Computed values

We ran r2SCAN on orthorhombic barium digermanate [No. 64] and found that its closest Ge–O contact distance is 1.73 Å and its closest Ba–O contact distance is 2.79 Å.